At the r²SCAN+rVV10 level, a shorted capacitor of polar (Pca21) ZrO2 (001) between Cr(110) electrodes (8 cation planes thick, bcc Cr strained to fit the film, abrupt single-domain model, polarization counted from cubic fluorite) (remark: this method missed its lab check; includes any change in the interface's bonding) shows a Δφ$_{Bn}$ on switching P from pointing toward the electrode to pointing away from it of 0.19 eV and an effective charge-screening length l$_{eff}$ of 0.017 Å.
According to HSE06 ΔSCF on r²SCAN+rVV10 geometries, an N atom (in C6H18N3Ti; bonded to 2 C and Ti; one of 2 alike) of the adsorbed product of the step Ti(NMe2)4 → Ti(NMe2)3* + NMe2* on pristine GaAs(110) (adsorbate coverage of 0.74 per nm²) (remark: not checked against measurements; the product may have lower forms; less sure, as electrons probably drifted into a level that the hole pulls down) has a N 1s binding energy shift relative to N bonded to 2 C and Ti in gas-phase TDMAT of 0.62 eV.
According to r2SCAN, an In atom (bonded to 5 O; 2.87 Å from the defect) at interstitial H (charge +1; as a hydroxyl; nearest metals In at 2.6 Å, In at 2.8 Å, In at 2.9 Å, In at 2.9 Å and In at 3.1 Å) in amorphous indium-zinc oxide (5:1 In:Zn) (remark: not checked against measurements; a learned potential made the glass; without the cell's charged background, about 0.2 eV higher per unit of positive charge; with the core hole its sign may differ) has an initial-state In 1s core-level binding energy shift relative to the In average in the defect-free film of 0.55 eV and an initial-state In 1s core-level binding energy shift relative to the same atom in the defect-free structure of 0.41 eV.
According to r²SCAN+rVV10, a surface Ge atom (bonded to H and 2 Ge, and to F of the adsorbate; 1.6 Å below the adsorbate-free surface's top heavy atom) beside reacted F2 (split into 2 × F (on Ge)) on Ge(100)-(2×1) slab with one OH at the same end of every dimer in a row and one H at the opposite end (adsorbate coverage of 0.78 per nm²) (remark: other products may be lower) has a r(Ge-H) of 1.54 Å, a d$_{min}$(Ge–Ge) of 2.42 Å, a d$_{max}$(Ge–Ge) of 2.43 Å and a substrate–adsorbate bond distance d(Ge–F) of 1.78 Å.
At the all-electron r²SCAN ΔSCF on r²SCAN+rVV10 geometries level, a Cr atom (bonded to 2 O and 2 Cl) of gaseous dichlorodioxochromium (CrO2Cl2) (molecule in vacuo) (remark: less sure for a transition metal in a compound) shows a shift in Cr 2p3/2 core ionisation energy relative to chromium attached to 6 C in Cr(CO)$_{6}$ gas of 5.12 eV.
According to r2SCAN, an In atom (with a share of the trapped electrons; neighbours O at 2.07, 2.13 and 2.21 Å; nearest metal In at 2.84 Å; 1.78 Å from the defect) at an O vacancy with one H 4.2 Å away (charge -1; as H on metal; the missing O was bonded to 2 In and 1 Zn; the metals nearest to the vacant site are In at 1.6 Å, In at 1.8 Å, Zn at 2.2 Å, Zn at 2.6 Å and In at 3.4 Å) in a-InGaZnO$_{4}$ at a low density of 5.24 g/cm³ (remark: a learned potential made the glass; metals trap two of the electrons, and in HSE06 such forms are almost never as stable as charge +1) has a sphere-projected s population difference for the same atom (defective minus defect-free) of 0.13.
According to HSE06, a Se$_{O}$ center in monoclinic HfO$_{2}$ in No. 14 (threefold O site, neutral, Se relaxed off-site) has a d(Se–Hf) for the nearest Hf atom among the neighbours of Se and of its original site of 2.44 Å, a k$_{stretch}$(Se–Hf) for the Hf closest to Se among those adjacent to it or to its initial site of 13.3 eV/Å², a distance r(Se–Hf) to the 2nd nearest of the Hf atoms adjacent to Se or to its site before relaxation of 2.45 Å, a spring constant for stretching between selenium and the 2nd closest hafnium atom adjacent to it or to its initial position of 12.0 eV/Å², a distance r(Se–Hf) to the 3rd nearest of the Hf atoms adjacent to Se or to its site before relaxation of 2.65 Å and a Se–Hf bond-stretching force constant (3rd closest Hf atom among the neighbours of Se and of its original site) of 5.0 eV/Å².
According to harmonic transition-state theory on RPBE//rev-vdW-DF2, the reaction ScCp3* → ScCp2* + (Cp)* on Al/Sc-terminated Al3Sc(111) precovered with 3.4 C2H5 per nm² (A = 2.03 nm²) (remark: the layer rearranges into a higher form than its reference, and a lower one may exist; any barrier to entering the layer is left out; only an estimate, as no saddle converged; may be too fast, as any rise to the separated fragments isn't counted) has a log10 of the probability of reaction per impinging gas molecule at 300 °C, provided the layer does not block it of -16.5.
According to ωB97X-D3(BJ), the reactant complex of the gas-phase abstraction Ir(Me-amd)(CO)2 + Cl → Ir(CH3NC(CH3)NCH2)(CO)2 + HCl (doublet; Me-amd: N,N'-dimethylacetamidinate) has a S − S(separated reactants) at 298 K and 1 bar of -132.8 J/(mol K), a d(Ir–Cl) of the additional bond between the reactants of 2.45 Å, a Mayer bond index of the additional Ir–Cl bond joining the two reactants of 0.72, a sum of Hirshfeld charges on the atoms of the first reactant of 0.34 e and an integrated spin density on the atoms of reactant 1 of 0.78.
According to DD-PBE0 on HSE06 geometries, Ru on Al's site in wurtzite AlN in P63mc (charge -2, spin 3/2, about C3v symmetry, nucleus: Al with 4 N at 1.81 to 1.92 Å, 3.1 Å from the atom with the most spin, mean of 6 alike) has a ²⁷Al quadrupolar coupling constant of -7.25 MHz and a spin density integrated over the atom's Voronoi cell of 0.023 electrons.
At the r²SCAN ΔSCF on r²SCAN+rVV10 geometries level, a C atom (in C4H10AlO; bonded to H, O and 2 C) of the adsorbed product of the step AlMe2(OiPr) → AlMe(OiPr)* + Me* on clean (110) surface of tungsten (adsorbate coverage of 0.88 per nm²) (remark: its lab check passed, but had no case like this; the product may have lower forms) shows a C 1s BE (vs. E$_{F}$, one-point calibration to experiment) of 286.30 eV.
According to BEEF-vdW on rev-vdW-DF2 geometries, an ordered monolayer of the thiol C12H26S (R-SH → RS* + ½ H2, R = dodecyl) on (110) face of bare niobium (remark: this kind of calculation missed its lab check) has a most favourable monolayer density in terms of energy per molecule (of 3.72, 4.34 and 5.21) of 3.72 molecules/nm².
At the r2SCAN level, an O atom (bonded to 3 Ga at 1.85 to 1.89 Å) (the 4th highest in coupling of 4 such) in amorphous gallium-zinc oxide (5:1 Ga:Zn) (quenched sample no. 8, free of defects) (remark: such values missed their lab check; a learned potential made the glass) shows a nuclear quadrupole coupling constant C_Q of ¹⁷O of 4.17 MHz and an EFG asymmetry parameter η of 0.10.
At the r2SCAN level, threefold-coordinated Si (three Si neighbours) with added SH, close to the interface of HfSiO$_{4}$ on Si(001) (0.6 Å into the silicon from its lower (001) interface with HfSiO$_{4}$ (interface 2)) (remark: one site in one model; the site was built around H, so may be tight; a lower structure may be missing; its depth differs with its charge; not checked against measurements) shows an energy released on binding a free SH radical (positive if bound), charge 0 throughout of 3.05 eV, a binding energy (bound if positive) w.r.t. the free SH radical, p-type limit with E$_{F}$ at the VBM of Si of 3.05 eV, an E$_{b}$ (>0 bound, free SH radical reference) at midgap E$_{F}$ of Si of 3.05 eV and a ΔE$_{b}$ (positive if bound) vs. free •SH, E$_{F}$ = E$_{c}$ of Si of 2.88 eV.
According to r²SCAN on r²SCAN+rVV10 geometries, a C atom (bonded to 3 H and O; one of 4 alike) of intact adsorbed Ti(OMe)4 on bare Rh(111) (coverage 1.01 per nm²) has an atoms-in-molecules (AIM) charge on C in the ground state of 0.46 e, an atoms-in-molecules (AIM) charge on C with the core vacancy present and its charge counted of -0.60 e, an adsorbate Bader electron gain in the core-hole state (overstates charge transfer) of 0.52 and a highest minus lowest initial-state C 1s core-level shift (CLS) among like atoms of 0.27 eV.
At the optB88-vdW//rev-vdW-DF2 level, HfSi deposition via HfCl$_{4}$(g) + Si$_{3}$H$_{8}$(g) → HfSi(s) + 2 SiCl$_{2}$(g) + 4 H$_{2}$(g) (remark: this method missed its lab check, putting depositions too far uphill) shows a ΔE$_{elec}$ of reaction of 3.50 eV, a Gibbs reaction energy at 200 °C, all gases at 1 bar each of 1.09 eV, a Gibbs reaction energy at 300 °C, all gases at 1 bar each of 0.64 eV and a Gibbs reaction energy at 400 °C, all gases at 1 bar each of 0.19 eV.
According to PBEsol on HSE06 geometries, Sn on Si's site next to interstitial Ni in diamond cubic Si in Fd-3m (charge +1, spin 1/2, about Cs symmetry, nucleus: Si with 4 Si at 2.34 to 2.47 Å and 1 Ni at 2.37 Å, 2.37 Å from the atom with the most spin, mean of 2 alike) (remark: sensitive to the k-mesh) has a spin density integrated over the atom's Voronoi cell of 0.015 electrons.
According to r²SCAN+rVV10//rev-vdW-DF2, the reaction Al(CH2CHCH2)(N(CH3)2)2* → Al(CH2CHCH2)(N(CH3)2)* + N(CH3)2* on Al-terminated Ni2Al3(10-11) (remark: the same calculation in rev-vdW-DF2 missed its lab check) has an energy barrier for the surface reaction from the adsorbed initial state of 0.70 eV and an E$_{TS}$ − E(gas-phase reactant) of -3.01 eV.
At the r²SCAN+rVV10 level, the band of the Si-Al stretch of Al bonded to two Al, C, N and Si (one mode per cell) at the reacting site after the step SiMe3* → SiMe2* + Me* (earlier: SiMe3(NMe2) dissociates at its bond to NMe2) on bare Al(111) (1.1 nm² cell) (remark: the product may have lower forms) shows an average bond length for the stretching mode of 2.502 Å, a Cartesian harmonic force constant k coupling the two atoms along their bond of 5.8 eV/Å² and an assigned motion's contribution to the vibrational band of 45 %.
At the BEEF-vdW on rev-vdW-DF2 geometries level, an ordered monolayer of the alcohol C8H18O (R-OH → RO* + ½ H2, R = octyl) on (111) face of bare iridium (3.93 molecules/nm², 1 per cell) (remark: this kind of calculation missed its lab check; such changes were mostly too negative) shows a work function change upon coating of -1.06 eV.
According to PBEsol ΔSCF on r²SCAN geometries, O$_{F}$–La$_{Ca}$ in Ca1 F2 in No. 225 (charge 0, atom: O with 1 La at 2.17 Å, 3 Ca at 2.31 Å and 3 F at 2.81 to 2.82 Å, part of the defect) (remark: such values missed their lab check) has an O 1s core-level shift with respect to O_F in the -1 charge state of 1.32 eV.
According to PBEsol (partly with r²SCAN force constants) + T-matrix and Boltzmann transport, a Fe$_{i}$ center in baddeleyite (ZrO$_{2}$) (1 × 10^20 defects per cm^3, each with charge +3 and 3 unpaired electrons, no scattering by free carriers, mean over crystal directions) (remark: the same calculation in r2SCAN missed its lab check on dopants that give free carriers; the defect's scattering is probably a little low; leaves out scattering by the defect's spin or reorientation; the host's anharmonic force constants fit less well than usual) has a lattice thermal conductivity at 300 K with defect scattering from force-constant changes only (defect mass neglected) of 8.90 W/m·K.
According to HSE06, a Mn$_{Zn}$ center in wurtzite ZnO in No. 186 (charge 0, spin 5/2, about C3v symmetry, nucleus: Zn with 4 O at 1.97 to 1.98 Å, 3.23 Å from the atom with the most spin, mean of 9 alike) (remark: the isotropic part lacks core polarization) has an isotropic part of the zinc-67 hyperfine coupling of 0.59 MHz and a ⁶⁷Zn anisotropic hyperfine constant b (A∥ = a + 2b) of 0.14 MHz.
According to RPBE-D3(0) on r²SCAN+rVV10 geometries, one P atom on free-standing pristine monolayer 1H-WS2 (remark: barely checked against measurements; a lower state that displaces an atom of the sheet isn't counted) has an E$_{ads}$ at the preferred site (vs. isolated atom, > 0 if bound) of 0.71 eV.
At the RPBE//r²SCAN+rVV10 level, the etch step *TaF + *F → TaF2(g) (the Ta is an adatom, and takes F from the terrace) on Ta(110) + 3.3 F nm⁻² (terrace) (cell area 1.23 nm²) (remark: not checked against measurements; a higher saddle may lie on the way) shows a reverse barrier from the adsorbed products of 0.49 eV.
According to harmonic transition-state theory on r²SCAN+rVV10//rev-vdW-DF2, the Si$_{2}$Cl$_{6}$* → SiCl$_{2}$SiCl$_{3}$* + Cl* step on Si-terminated t-MoSi$_{2}$(112) at a (CH$_{3}$)$_{3}$CN precoverage of 2.4 nm⁻² (A = 1.65 nm²) (remark: the same calculation in rev-vdW-DF2 missed its lab check on clean surfaces' barriers; the barrier may be too low, as DFT didn't follow the whole path; may be too fast, as any rise to the separated fragments isn't counted) has a log10 of the forward rate constant in s⁻¹ at 200 °C of 4.3, a log10 of the forward rate constant in s⁻¹ at 300 °C of 5.8, a log10 of the forward rate constant in s⁻¹ at 400 °C of 6.9 and a log10 of the probability of reaction per impinging gas molecule at 300 °C, provided the layer does not block it of -6.9.
At the HSE06 on r²SCAN+rVV10 geometries level, a bilayer of GaSe-type Ga2SSe (Se-Ga-Ga-S from the bottom) on GaS in AbbA BaaB stacking (bottom-up stacking notation, uppercase anions, strained into a commensurate 1×1 cell) (remark: not checked against measurements) shows a valence band maximum with respect to the top-side vacuum level, at 0.17 of the Γ→K distance of -6.519 eV, a layer-projected weight of the valence band maximum (VBM) on layer 1 from the bottom of 37 %, a layer-projected weight of the valence band maximum (VBM) on layer 2 from the bottom of 63 %, a conduction band edge at M with respect to the vacuum level above the slab of -3.848 eV, a proportion of the conduction-band-edge state localised in layer 1 from the bottom of 86 % and a proportion of the conduction-band-edge state localised in layer 2 from the bottom of 14 %.
According to binary-encounter-Bethe (BEB) theory on G0W0 levels//ωB97X-D3(BJ), gaseous MnS2 (name: manganese disulfide) (remark: not checked against measurements; spin-contaminated) has a σ$_{max}$ (total electron-impact ionization) of 11.5 Å² and a position of the maximum in the electron ionisation cross-section of 64 eV.
According to r2SCAN, an O atom (bonded to 3 In; to 3 In and 1 Zn without the defect; 2.85 Å from the defect) at an O vacancy (charge +2; the missing O was bonded to 2 In, 1 Ga and 1 Zn; nearest metals In at 2.3 Å, In at 2.6 Å, Zn at 2.7 Å, Ga at 2.7 Å and In at 3.4 Å) in amorphous oxide with a metal composition of In:Ga:Zn = 2:3:1 (remark: not checked against measurements; a learned potential made the glass; without the cell's charged background, about 0.2 eV higher per unit of positive charge; with the core hole its sign may differ) has an initial-state O 1s core-level binding energy shift relative to the O average in the defect-free film of -0.13 eV and an initial-state O 1s core-level binding energy shift relative to the same atom in the defect-free structure of -0.21 eV.
According to r2SCAN, an O atom (neighbours Zn at 1.92 Å (which has 4 O), In at 2.08 Å (4 O), In at 2.15 Å (5 O), Zn at 2.19 Å (5 O); 3.19 Å from the defect) at interstitial H (charge -1; as H on metal; nearest metals In at 1.8 Å, Zn at 1.9 Å, Zn at 2.1 Å, In at 2.9 Å and In at 2.9 Å) in amorphous indium-zinc oxide (1:2 In:Zn) (remark: not checked against measurements; a learned potential made the glass; usually not the lowest form at this charge; without the cell's charged background, about 0.2 eV higher per unit of positive charge; with the core hole its sign may differ) has an initial-state O 1s core-level binding energy shift relative to the O average in the defect-free film of -0.10 eV and an initial-state O 1s core-level binding energy shift relative to the same atom in the defect-free structure of -0.51 eV.
At the r²SCAN+rVV10//rev-vdW-DF2 level, the cleavage of adsorbed N$_{2}$H$_{4}$ to adsorbed NH$_{2}$NH plus adsorbed H on Mo(110) precovered to 1.1 PhMe per nm² (A = 1.75 nm²) (remark: the same calculation in rev-vdW-DF2 missed its lab check on clean surfaces' barriers; any barrier to entering the layer is left out) shows an E$_{TS}$ − E(gas-phase reactant) of -1.13 eV.
According to r²SCAN ΔSCF, a Ga atom (with a share of the trapped electrons; neighbours O at 1.91, 1.96 and 2.01 Å; nearest metal In at 2.78 Å; 1.56 Å from the defect) at an O vacancy with one H 2.2 Å away (charge -1; as H on metal; the missing O was bonded to 3 In and 1 Ga; the metals nearest to the vacant site are Ga at 1.6 Å, In at 2.2 Å, In at 2.5 Å, In at 2.5 Å and Ga at 3.4 Å) in amorphous oxide with a metal composition of In:Ga:Zn = 2:1:2 (remark: not checked against measurements; a learned potential made the glass; it may ionize in a larger cell; metals trap two of the electrons, and in HSE06 such forms are almost never as stable as charge +1; without the cell's charged background, about 0.2 eV higher per unit of positive charge) has a Ga 2p core-level binding energy shift relative to the Ga average in the defect-free film of -0.45 eV.